Formula & Space group & System & Theory & Remark & Result \\
\hline
Y2GaTe & Cmcm & (001) surface, 6.2 Å film & PET-OMat-S (machine-learned potential) & - & surface energy γ 0.95 J/m² \\
Rb$_{2}$CaCl$_{2}$I$_{2}$ & No. 139 & - & r2SCAN & - & E$_{f}$ -2.25 eV per atom \\
V3Mo5N8 & P2/m & neutral V-on-Mo antisite (site 1 of 4), 32-atom cell, from the pure elements & optB88-vdW & doubtful: it includes the strain energy of another functional's geometry & defect formation energy -1.61 eV \\
SrNi2ZnF8 & Cmmm & (100) surface, 10.2 Å film & PBEsol+DMFT & - & calculated bandgap 5.92 eV \\
TiRh$_{2}$Si & No. 139 & - & PBEsol & - & elastic tensor component C$_{13}$ 180.7 GPa; elastic tensor component C$_{33}$ 352.1 GPa; elastic tensor component C$_{44}$ 67.61 GPa; Poisson's ratio (Voigt–Reuss–Hill average) 0.380 \\
Mg5Ga4Al4 & I4/m & (100) surface, 7.7 Å film & r2SCAN & - & surface energy γ 0.90 J/m² \\
ZrRh$_{3}$Ge$_{2}$ & No. 194 & - & SCAN & - & near-Fermi-level density of states (DOS, window half-width ≈ 0.4 eV) 0.307 states/eV per atom \\
Ta$_{8}$Co(110) surface & No. 139 & 6.8 Å thick layer & PBEsol & - & surface energy γ 2.80 J/m² \\
Nb$_{2}$VS$_{6}$ & No. 8 & - & PBEsol & - & calculated bandgap 0.00 eV \\
BaSrPdAl(11$\bar{2}$0) surface & No. 160 & 8.8 Å thick layer & r2SCAN & - & average distance from each atom to its closest neighbor 2.819 Å; slab thickness between the outermost nuclei 7.105 Å; min. internuclear distance 2.446 Å \\
Zr$_{2}$TiNb$_{3}$N$_{6}$ & No. 156 & neutral nitrogen vacancy (site 1 of 6), 48-atom supercell, referenced to the pure elements & r2SCAN & - & defect formation energy 3.34 eV \\
sulfur (S) & No. 154 & silver substitutional, 1 in every 54 substituted & MGGAC & - & net μ$_{spin}$ per cell 1 Bohr magnetons; largest atomic spin magnetic moment 0.175 Bohr magnetons \\
CaMgGa$_{2}$ & No. 225 & - & LDA & - & calculated bandgap 0.00 eV \\
LuCuAl & No. 157 & neutral aluminum on the copper site (6-fold site), 27-atom supercell, referenced to the pure elements & PET-OMat-S (machine-learned potential) & - & defect formation energy 0.56 eV \\
HfCo2Al5 & I4/mmm & Mn substituting for Co, 1 in 8 & r2SCAN & - & ΔE$_{sub}$ 0.58 eV \\
Pd$_{4}$Ni$_{2}$Ge$_{2}$Si(010) surface & No. 38 & 10.9 Å thick layer & N12 & doubtful: it includes the strain energy of another functional's geometry & surface energy γ 1.76 J/m² \\